Calculated properties

According to r2SCAN with HSE06 band edges, an oxygen vacancy (V(O)) in rutile GeO2 (remark: further charges may be stable) has a zero-phonon energy for hole capture at a centre of charge 0 of 2.44 eV, a reorganization energy for hole capture by the q = 0 defect of 1.18 eV, a mean phonon energy of the q → q + 1 hole-capture transition with q = 0 of 62 meV, a lower bound on the Huang–Rhys factor S for hole capture in charge state 0 of 19.2, a classical hole capture barrier from the configuration coordinate diagram (initial charge 0) of 0.33 eV and an E_em (radiative h⁺ capture, initial charge 0) of 1.25 eV. According to r2SCAN with HSE06 band edges, Si vacancy in La2Ti2SiO9 (C2/m) has a zero-phonon line for electron capture in charge state 0 of 2.31 eV, a reorganisation energy λ for electron capture by a centre of charge 0 of 1.18 eV, a mean phonon energy E_ph for capture of an electron by the 0 charge state of 115 meV, a classical electron capture barrier for charge state 0 of 0.27 eV, an emission maximum assuming radiative electron capture by a center of charge 0 of 1.13 eV and an emission linewidth at 300 K for electron capture by the 0 charge state of 0.88 eV.